Simulation summary

The (100) surface of BaAlSiF (P4/nmm) (8.4 Å film) was studied in r2SCAN+D4+SOC, where its IP equals 3.40 eV.
A (001) slab of L-Mg2NF (d_slab = 10.0 Å) was studied in DFT (r2SCAN), where its IP equals 4.24 eV.
Within HISS+SOC, a (100) slab of tetragonal ordered AlP0.8Sb0.2 (I-4) (d_slab = 8.8 Å) is found to have an IP of 5.09 eV.
A sheet of monoclinic BiInTe3 (P21/m) (2 layers thick) was studied in DFT (LDA), where its IP equals 5.25 eV.
A (100) film of AgZnVO4 (thickness of about 8 Å, with substitution of the outermost O by Se) was studied in DFT (LDA), where its IP equals 5.78 eV.
A (11-20) slab of trigonal CaGeSeO6 (P312) (d_slab = 9.8 Å) was studied in DFT (LDA), where its IP equals 7.32 eV.
Within DFT (PBEsol), a (010) slab of orthorhombic RaMg2S3 (Immm) (d_slab = 5.2 Å) is found to have an IP of 5.33 eV.
A (001) slab of monoclinic GeO2 (C2/m) (d_slab = 10.6 Å) was studied in SOGGA, where its IP equals 8.19 eV.